We ran DD-PBE0 on HSE06 geometries on a substitutional beryllium impurity at the aluminum site next to a substitutional calcium impurity at the aluminum site in wurtzite AlN (P63mc) (charge -1, spin 1/2, about C1 symmetry, nucleus: Al with 4 N at 1.86 to 1.90 Å, 1.9 Å from the atom with the most spin) and found that its ²⁷Al CQ is -4.36 MHz and its ∫(ρ↑ − ρ↓) dV over the atom's Voronoi cell is -0.001 electrons.

When Ca on Al's site next to Y on Al's site in α-Al2O3 (R-3c) (charge 0, spin 1/2, about C1 symmetry, nucleus: Al with 6 O at 1.84 to 1.98 Å, 1.98 Å from the atom with the most spin) is calculated with PBEsol on HSE06 geometries, the ²⁷Al CQ is 5.26 MHz and the ∫(ρ↑ − ρ↓) dV over the atom's Voronoi cell is 0.001 electrons.